Simulation summary

Task: estimate the DFT (r2SCAN) result for trigonal YHfSbO₆ in P3̄1c.
Answer: electron effective mass for density of states calculations 0.62 m₀, NC (300 K) 1.2e+19 per cm³, E_CB2 − E_CB1 0.26 eV, effective mass of holes 5.5 m₀, hole density-of-states effective mass 19 m₀ and Nv at room temperature 2e+21 per cm³

Task: estimate the DFT (r2SCAN) result for tetragonal RhIr₂Ga₃ in P4/mmm.
Answer: EFG tensor eigenvalue Vzz for Rh 0.63 ×10²¹ V/m² and EFG asymmetry (Rh) 0.00